Calculated properties

Crystal	Space group	System	Functional	Remark	Result
alpha-Al2O3	R-3c	Ga on Al's site next to interstitial O, in its lowest form at each charge	HSE06	not checked against measurements	(0/2-) defect level above the top of the valence band 4.18 eV; linear pressure coefficient of ε(0/-2) − E_VBM 10 meV/GPa; shift per unit pressure of the (0/-2) trap depth measured from the conduction band edge, E_C − E_T 41 meV/GPa
F_S point defect in unsupported puckered 2D SnS	-	-	r2SCAN+rVV10	one charge is never the lowest in HSE06 (negative U); such values missed their lab check	(+/0) defect level above the top of the valence band 1.35 eV; (+/0) defect level below the bottom of the conduction band 0.52 eV; (+1/0) charge transition level relative to the vacuum level -3.60 eV; (0/-) defect level above the top of the valence band 1.25 eV; (0/-) defect level below the bottom of the conduction band 0.61 eV; (0/-1) charge transition level relative to the vacuum level -3.70 eV
MgAl2O4 spinel	Fd-3m	interstitial Ni	DD-RSH-CAM	a lower state may be missing; less sure for a partly filled d or f shell; the host's gap may be too wide; this method missed its lab check	(2+/+) defect level above the top of the valence band 6.45 eV; (2+/+) defect level below the bottom of the conduction band 2.79 eV; (+/0) defect level above the top of the valence band 8.07 eV; (+/0) defect level below the bottom of the conduction band 1.17 eV; (0/-) defect level above the top of the valence band 8.42 eV; (0/-) defect level below the bottom of the conduction band 0.81 eV
alpha-Bi2Te3	-	Nb(Bi)	G0W0@r2SCAN + r2SCAN+rVV10 relaxation energies	spin-orbit coupling matters here, and is left out; less sure for a partly filled d or f shell; a charge may not be stable; not converged with the cell's size; not checked against measurements	(2+/+) defect level above the top of the valence band 0.49 eV
4H-SiC	-	vanadium incorporated on the silicon sublattice next to chlorine incorporated on the carbon sublattice, most stable geometry for each charge state	r2SCAN	the spin is unsure; not checked against measurements	(2+/+) defect level above the top of the valence band 1.71 eV; linear pressure coefficient of ε(+2/+1) − E_VBM 8 meV/GPa; shift per unit pressure of the (+2/+1) trap depth measured from the conduction band edge, E_C − E_T -6 meV/GPa
excess W atom in non-crystalline Si2N2O	-	ensemble mean over amorphous models, lowest-energy site in each	r2SCAN+rVV10 on r2SCAN geometries	not checked against measurements; a learned potential made the glass; the guest binds to a flaw of the glass in some cells	(2+/+) defect level above the top of the valence band 0.67 eV; (+/0) defect level above the top of the valence band 1.58 eV
bromellite (BeO)	-	v(O)–F(O), most stable geometry for each charge state	DD-r2SCAN	its two charges lie on unlike sites or axes; not checked against measurements	(+/0) defect level above the top of the valence band 8.42 eV; linear pressure coefficient of ε(+1/0) − E_VBM 10 meV/GPa; shift per unit pressure of the (+1/0) trap depth measured from the conduction band edge, E_C − E_T 41 meV/GPa
anatase (TiO2)	-	N(O), M_tot = 1 μ_B at q = +6, M_tot = 0 μ_B at q = +5, metastable state at q = +6	HSE06	it has rearranged away from the named sites; one charge is never the lowest (negative U); an unsure charge correction; the host itself traps this carrier about as well	(6+/5+) defect level above the top of the valence band 0.44 eV; (6+/5+) defect level below the bottom of the conduction band 3.23 eV
ordered Mg0.75Cd0.25Te	No. 215	In(Mg), alloy with ordered site occupancies	HSE06	spin-orbit coupling matters here, and is left out; a charge may not be stable; the host's gap may be too narrow; this method missed its lab check	(+/0) defect level above the top of the valence band 2.26 eV; (+/0) defect level below the bottom of the conduction band 0.50 eV; (0/-) defect level above the top of the valence band 2.28 eV; (0/-) defect level below the bottom of the conduction band 0.47 eV
(Ni_WV_S) pair in suspended monolayer 2H-WS2	-	-	r2SCAN+rVV10 + SOC	such values missed their lab check	(+/0) defect level above the top of the valence band 0.00 eV; (+/0) defect level below the bottom of the conduction band 1.71 eV; (+1/0) charge transition level relative to the vacuum level -5.72 eV; (0/-) defect level above the top of the valence band 1.22 eV; (0/-) defect level below the bottom of the conduction band 0.49 eV; (0/-1) charge transition level relative to the vacuum level -4.50 eV
ordered Hf0.5Zr0.5O2	No. 4	Ag(Hf), alloy with ordered site occupancies	DD-RSH-CAM	less sure for a partly filled d or f shell	(2-/3-) defect level above the top of the valence band 3.28 eV; (2-/3-) defect level below the bottom of the conduction band 3.44 eV
beta-Ga2O3	-	Zn(Ga)–S(O), most stable geometry for each charge state	DD-r2SCAN	its two charges lie on unlike sites or axes; not checked against measurements	(+/-) defect level above the top of the valence band 2.63 eV; linear pressure coefficient of ε(+1/-1) − E_VBM 3 meV/GPa; shift per unit pressure of the (+1/-1) trap depth measured from the conduction band edge, E_C − E_T 42 meV/GPa
gallium nitride (GaN)	-	Be(Ga)–As(N), most stable geometry for each charge state	HSE06	not checked against measurements	(0/-) defect level above the top of the valence band 1.43 eV; linear pressure coefficient of ε(0/-1) − E_VBM 7 meV/GPa; shift per unit pressure of the (0/-1) trap depth measured from the conduction band edge, E_C − E_T 31 meV/GPa
monoclinic HfO2	-	Cu(i)–Al(Hf), most stable geometry for each charge state	HSE06	not checked against measurements	(2+/+) defect level above the top of the valence band 0.91 eV; linear pressure coefficient of ε(+2/+1) − E_VBM -5 meV/GPa; shift per unit pressure of the (+2/+1) trap depth measured from the conduction band edge, E_C − E_T 6 meV/GPa
excess Sc atom dissolved in OSG (SiCOH) with 1 methyl : 3 Si	-	ensemble mean over amorphous models, lowest-energy site in each	r2SCAN	not checked against measurements; the glass is a bond-switching model	(2+/+) defect level above the top of the valence band 2.03 eV; (+/0) defect level above the top of the valence band 4.63 eV
ordered In0.5Al0.5P	No. 115	Zn(Al)	HSE06	may be too deep; not checked against measurements	(0/-) defect level above the top of the valence band 0.19 eV; (0/-) defect level below the bottom of the conduction band 2.07 eV
excess Co atom in non-crystalline Si4O5N2	-	ensemble mean over amorphous models, lowest-energy site in each	r2SCAN	not checked against measurements; a learned potential made the glass; charge or spin leaves the guest in some cells	(+/0) defect level above the top of the valence band 2.20 eV; (0/-) defect level above the top of the valence band 3.30 eV
InAl3As4	P-43m	Li on In's site, an ordered alloy	G0W0@r2SCAN + r2SCAN relaxation energies	not converged with the cell's size; not checked against measurements	(-/2-) defect level above the top of the valence band 0.62 eV
CuAu-ordered Ga0.5Al0.5As	-	Ir(Ga), alloy with ordered site occupancies	HSE06	spin-orbit coupling matters here, and is left out; less sure for a partly filled d or f shell; a charge may not be stable	(2+/+) defect level above the top of the valence band 0.19 eV; (2+/+) defect level below the bottom of the conduction band 1.66 eV
zeta-Nb2O5	-	Pb(Nb)	HSE06	spin-orbit coupling matters here, and is left out; the host's gap is unsure; not checked against measurements	(+/-) defect level above the top of the valence band 1.21 eV; (+/-) defect level below the bottom of the conduction band 2.87 eV; (-/3-) defect level above the top of the valence band 3.22 eV; (-/3-) defect level below the bottom of the conduction band 0.86 eV
aluminum nitride (AlN)	-	Ir(Al), M_tot = 2 μ_B at q = -2, M_tot = 1 μ_B at q = -3, metastable state at q = -3	HISS	this method missed its lab check	(2-/3-) defect level above the top of the valence band 5.78 eV; (2-/3-) defect level below the bottom of the conduction band 0.84 eV
excess Ge atom in non-crystalline Ta3N5	-	ensemble mean over amorphous models, lowest-energy site in each	HSE06 on r2SCAN geometries	not checked against measurements; a learned potential made the glass; charge or spin leaves the guest in some cells; a charge between them is left out, as it didn't stay on the guest	(4+/2+) defect level above the top of the valence band 1.66 eV
ordered GeSe0.25S0.75	No. 2	Ru(i), alloy with ordered site occupancies	G0W0@r2SCAN + r2SCAN+rVV10 relaxation energies	a lower state may be missing; less sure for a partly filled d or f shell; a charge may not be stable; not converged with the cell's size; not checked against measurements	(2+/+) defect level above the top of the valence band 0.73 eV; (+/0) defect level above the top of the valence band 0.86 eV; (0/-) defect level above the top of the valence band 1.01 eV; (-/2-) defect level above the top of the valence band 1.08 eV
(Ti_MoV_Te) pair in suspended monolayer 2H-MoTe2	-	-	r2SCAN+rVV10	such values missed their lab check	(2+/+) defect level above the top of the valence band -0.55 eV; (2+/+) defect level below the bottom of the conduction band 1.72 eV; (+2/+1) charge transition level relative to the vacuum level -5.62 eV; (+/0) defect level above the top of the valence band 0.12 eV; (+/0) defect level below the bottom of the conduction band 1.06 eV